We ran LDA on rock-salt MgO with 4 Zn for Mg in 16 formula units (one quasi-random cell, stress-free, space group Fmm2, pseudocubic axes a ≤ b ≤ c) (remark: not checked against measurements; includes local shifts around the defects) and found that its mean polar displacement Δ_Mg along a is 0.000 Å, its average b-axis polar displacement of magnesium atoms is 0.000 Å, its average polar shift of Mg in the c direction is 0.000 Å and its P_ionic from formal oxidation states is 0.1 μC/cm².